At the MACE-MPA-0+D3(BJ) (machine-learned potential) level, SbGaTe3 in P21/m shows a formation energy per atom of -0.13 eV atom⁻¹.

According to PBEsol, ordered Sc0.625Ga0.375N in R-3m, No. 166 has a formation energy per atom of -1.33 eV atom⁻¹.

At the PET-OMat-S (machine-learned potential) level, LaAgBi2 in P4/nmm, No. 129 shows a formation energy per atom of -0.58 eV atom⁻¹.

At the vdW-DF2 level, LaSc3 in P-6m2, No. 187 shows a formation energy per atom of 0.10 eV atom⁻¹.

According to PET-MAD-S 1.6 (machine-learned potential), NbWC in P4/nmm, No. 129 has a formation energy per atom of -0.43 eV atom⁻¹.

At the LDA level, ordered Cd0.8Hg0.2Se0.2Te0.8 in Imm2, No. 44 (remark: doubtful: it includes the strain energy of another functional's geometry) shows a formation energy per atom of -0.31 eV atom⁻¹.

According to TM, Pd4ZnCuAl2 in Cmmm has a formation energy per atom of -0.66 eV atom⁻¹.

According to r2SCAN, ZrMn3CoCu in R3m (remark: doubtful: it relaxed to a cell whose proportions differ from the given one's by over 8%) has a formation energy per atom of 0.02 eV atom⁻¹.

At the rMS-RPBEl level, HfZn3 in P6_3/mmc, No. 194 (remark: doubtful: it includes the strain energy of another functional's geometry) shows a formation energy per atom of -0.21 eV atom⁻¹.

According to r2SCAN+rVV10, NbWSSe3 in P3m1, No. 156 (remark: doubtful: it includes the strain energy of another functional's geometry) has a formation energy per atom of -0.87 eV atom⁻¹.

According to OFR2, ZrW2N3 in R32, No. 155 has a formation energy per atom of -0.89 eV atom⁻¹.

According to PBEsol, Hf2Cu3Ga in R-3m, No. 166 has a formation energy per atom of -0.23 eV atom⁻¹.

According to HSE06+D3(BJ), CdI2-type SiS2 in P-3m1, No. 164 (remark: doubtful: it includes the strain energy of another functional's geometry) has a formation energy per atom of -0.79 eV atom⁻¹. In the lab, SiS2 (Ibam) shows a formation enthalpy of -250.6 kJ/mol, or -0.8658 eV/atom (298 K).

At the rev-vdW-DF2 level, TiNbWRu in Pmmm, No. 47 shows a formation energy per atom of -0.27 eV atom⁻¹.

According to RPA@r2SCAN, LiHfRhGe in F-43m, No. 216 has a formation energy per atom of -0.74 eV atom⁻¹.

At the OFR2 level, Ti3Te in P6_3/mmc, No. 194 shows a formation energy per atom of -0.29 eV atom⁻¹.

According to SevenNet-0+D3(BJ) (machine-learned potential), Rb3Cl2Br in P-3m1 has a formation energy per atom of -2.09 eV atom⁻¹.

According to r2SCAN+D4, SrInGaSe4 in I222 has a formation energy per atom of -1.19 eV atom⁻¹.

At the PBEsol level, YGaCO in R-3m, No. 166 shows a formation energy per atom of -1.40 eV atom⁻¹.

At the PET-OMat-S (machine-learned potential) level, ScBN2 in P2/m, No. 10 shows a formation energy per atom of -0.50 eV atom⁻¹.

According to r2SCAN, ScAlCO in R-3m has a formation energy per atom of -1.95 eV atom⁻¹.

At the HSE06 level, Sr4Zr3PbO12 in Im-3m shows a formation energy per atom of -2.99 eV atom⁻¹.

At the PBEsol level, ZrHfAlC in P-3m1, No. 164 shows a formation energy per atom of -0.72 eV atom⁻¹.

At the LDA level, Li2GeSe3 in Cc, No. 9 shows a formation energy per atom of -0.76 eV atom⁻¹.